DFT results

[TASK] interstitial H near the interface of HfO2 on In-terminated InP(001), 0.1 Å into the amorphous HfO2 from interface 2, the lower cation-terminated (001) face of InP against HfO2, bonded to 1 O at charge +1, bonded to 1 O at charge -1 (remark: one site in one model; a metastable level in HSE06; includes a wider rearrangement of the stack; the H stays a proton, with its electrons on the stack's own atoms; the same calculation in HSE06 missed its lab check): thermodynamic charge-state transition energy (0/-1) from the valence band top of InP = 0.86 eV